Q: What does LDA give for HfCu in Cmme?
A: The density of states within about 0.4 eV of the Fermi energy is 0.528 states/eV per atom.

Task: estimate the HSE06 result for BaAg2Se2 in I4/mmm.
Answer: theoretical VBM–CBM gap 1.51 eV

Q: What does LDA give for CsK3Pb4O6 in R3?
A: The cell volume per atom is 21.3 A^3/atom.

Q: What does HSE06 give for L21 Co2FeAl (-3.6% axial strain along [001] at fixed cross-section) (remark: without LO-TO splitting)?
A: The highest Γ-point phonon frequency is 378 1/cm.

Task: estimate the HSE12 result for Mg6AlIn in P4/mmm.
Answer: density of states within about 0.2 eV of the Fermi energy 0.336 states/eV per atom

Q: What does MS-PBEl give for Li2CaOS in P4/mmm?
A: The cell volume per atom is 14.9 A^3/atom.

Q: What does HSE06 give for K2Mg2SbBi in P4mm (remark: doubtful)?
A: The mh* (harmonic average over directions) is 0.310 m_0.

Task: estimate the r2SCAN result for K2HfF4BrCl in Cm (at 1.5 GPa).
Answer: static εr 6.7

Task: estimate the r²SCAN+rVV10 result for kesterite Cu2ZnSnSe4 (under biaxial strain of +1% in the (100) plane).
Answer: strain energy 1.012 meV/atom and mean in-plane stress σ∥ (positive = tensile) 0.707 GPa

Task: estimate the r²SCAN-L result for Cd4Pd2GaAl in P-6m2.
Answer: density of states within about 0.2 eV of the Fermi energy 0.227 states/eV per atom

Q: What does HSE03 give for Ni3Si in Pm-3m?
A: The theoretical VBM–CBM gap is 0.00 eV.
In the lab, it shows a band gap of 0 eV (metallic, no gap).

Task: estimate the rSCAN result for MgCu2GeSe4 in I-42m (+3% [001] uniaxial strain).
Answer: theoretical minimum vertical band gap 0.358 eV